compound & space group & theory & volume [Å³ per atom] \\
\hline
ordered PbS0.5Se0.5 & No. 166 & r2SCAN & 28 \\